First-principles data

dissociation of gaseous Ru(CO)2(PF3) into Ru(CO)(PF3) and CO | PBE0-D3(BJ)//ωB97X-D3(BJ) (remark: not checked against measurements; a ground state's spin is unsure) | 0 K bond dissociation energy 1.82 eV
ferroelectric orthorhombic ZrO2, B substituting for Zr | HSE06 (remark: the host's gap may be too narrow; not checked against measurements) | (+2/+1) CTL above the VBM 0.93 eV | (+2/+1) CTL below the CBM 4.60 eV | (+1/-1) CTL above the VBM 1.29 eV | (+1/-1) CTL below the CBM 4.24 eV
an O vacancy near the interface of amorphous Al2O3 on amorphous InGa3Zn2O8, 1.9 Å into the amorphous Al2O3 from interface 2, at a site bonded to 2 Al | HSE06 (remark: one site in one model; one charge is only metastable; not converged with the cell's size; a lower structure may be missing; this method missed its lab check; includes rebonding) | optical (vertical) transition level ε_opt(+1→+2) with respect to the valence band maximum of amorphous InGa3Zn2O8 1.96 eV | reorganization energy in the final charge state, q = +1 → +2 2.63 eV | configuration-coordinate difference ΔQ between the +2 and +1 charge states 18.6 amu^½ Å
gas-phase reaction LaCl2 → LaCl + Cl | a collision-limit estimate on PBE0-D3(BJ) (remark: not checked against measurements; a ground state's spin is unsure) | log10 of an upper bound on the high-pressure rate constant in s⁻¹ at 200 °C -40.7 | log10 of an upper bound on the high-pressure rate constant in s⁻¹ at 300 °C -30.9 | log10 of an upper bound on the high-pressure rate constant in s⁻¹ at 400 °C -24.0
hydroxylated (-111) face of monoclinic-phase HfO2 bearing 2.3 terminal and 2.3 bridging OH groups per square nanometer, Cl atom (bonded to Si, and to Hf of the surface; Cl-Si 2.26 Å, Cl-surface Hf 2.70 Å) of intact adsorbed SiCl4, 0.76 nm⁻² coverage | r2SCAN+rVV10 (remark: at best metastable, as a reacted form is lower) | height above the topmost non-hydrogen atom of the adsorbate-free surface 0.8 Å
NiCl2 adsorbed at the Ni-terminated (100) face of δ-Ni2Si, with axes b < a < c | detailed balance with unit sticking on RPBE//rev-vdW-DF2 (remark: the same calculation in rev-vdW-DF2 missed its lab check on binding energies) | log10 of the thermal desorption rate constant k_des in s⁻¹ at 200 °C -11.4 | log10 of the thermal desorption rate constant k_des in s⁻¹ at 300 °C -6.5 | log10 of the thermal desorption rate constant k_des in s⁻¹ at 400 °C -3.1
gaseous CoF2(NH2), name: amidodifluorocobalt | ωB97M-V//ωB97X-D3(BJ) | ground-state multiplicity 5
gaseous acetaldehyde (MeCHO), C atom (bonded to H, O and C), isolated-molecule calculation | HSE06 ΔSCF on r2SCAN+rVV10 geometries | C 1s binding energy (referenced to the vacuum level, calibrated to one measured line) 294.16 eV | carbon 1s core-electron binding energy shift (ΔCEBE) from C bonded to 4 H in gaseous CH4 3.32 eV
underdense amorphous InGaZnO4 of density 4.75 g/cm³, Ga atom (bonded to 4 O at 1.83 to 1.86 Å) (the lower in coupling of 2 such), sample 8, generated by quenching, no defect introduced | LAK on r2SCAN geometries (remark: such values missed their lab check; a learned potential made the glass) | ⁷¹Ga quadrupolar coupling constant C_Q -16.7 MHz
SiH3 adsorbed on Mo(110) with an O precoverage of 10.7 nm⁻², surface cell area 1.12 nm² | rev-vdW-DF2 (remark: the layer rearranges into a higher form than its reference, and a lower one may exist; an adsorbed state may be short-lived; the layer has a lower arrangement that the search missed) | adsorbate net charge from Bader charge analysis -0.42 e | adsorption-induced work function change -0.10 eV | harmonic ν_max of the adsorbate 2151 cm-1
cubic GaP in F-43m, no. 216, interstitial Ni at the P core of the 30° Shockley partial, Burgers vector 1/6⟨112⟩, line along ⟨110⟩, glide plane (111), core structure: glide set, with its core atoms paired along the line, one defect per 15.4 Å of line | r2SCAN (remark: this method missed its lab check in Si) | binding energy to the dislocation in charge state 0 (positive = attractive) 0.70 eV
tantalum cluster (n = 4) on a bare MgO(100) substrate, not reacted with the substrate | PBEsol (remark: the same calculation in r2SCAN+rVV10 missed its lab check) | energy of the heaped or upright form less the flat-lying form 1.01 eV